First-principles data

Q: What does r²SCAN give for Sr$_{6}$Mg$_{3}$Zn [P2$_{1}$/m]?
A: The electric field gradient (EFG) V$_{zz}$ at zinc nuclei is -1.51 ×10²¹ V/m², the EFG asymmetry parameter η at the Zn site is 0.56, the absolute value of eQV_zz/h at the zinc nucleus is 4.46 MHz and the highest-frequency Zn NQR line is 1.27 MHz.